First-principles data

At the r²SCAN level, Ba$_{3}$In$_{8}$Al$_{3}$ (space group C2/m) shows a bare intraband plasma frequency ħω_p of 3.81 eV, a lowest unscreened intraband plasma energy over electric-field directions of 3.06 eV, a lowest-energy plasmon of 10.93 eV, a Q$_{LSP}$ (−ε′/ε″) at 633 nm of 0.33, an α$_{s}$ (opaque sample) of 34 % and a T$_{vis}$ of a 10 nm film of 19 %.